{"formula": "a regular Si-Si bond near the interface of SiO2 on Si0.5Ge0.5(001) strained to Si", "case": "1.5 Å into the Si0.5Ge0.5 from interface 1, at a site bonded to 1 Ge + 1 O + 2 Si, Fermi level at the VBM of Si0.5Ge0.5", "xc": "r2SCAN", "remark": "one site in one model; not checked against measurements", "formation energy from the neutral site as built (charge +2) [eV]": 2.54, "formation energy from the neutral site as built (charge 0) [eV]": 0.00, "formation energy from the neutral site as built (charge -1) [eV]": 0.53}